First-principles data

trigonal Cd4TeSSe2 (space group P3m1), biaxial ε∥ = -3%, (0001) plane; PET-MAD-S 1.6 (machine-learned potential); volume per atom 28.4 A^3/atom
InGa2PSb2 (space group Imm2); SevenNet-0 (machine-learned potential); volume per atom 28.6 A^3/atom